Within LDA, PbMgSe2 (P-3m1) is found to have a computed smallest direct gap of 0.672 eV.

Within PET-OMAD-S (machine-learned potential), ZnCuIrSr (R3m) is found to have an elastic constant C44 of 14.36 GPa, a Poisson's ratio (Hill average) of 0.313, a longitudinal speed of sound in a polycrystal of 3.643 km/s, a transverse speed of sound in a polycrystal of 1.901 km/s and an elastic Debye temperature of 230.7 K.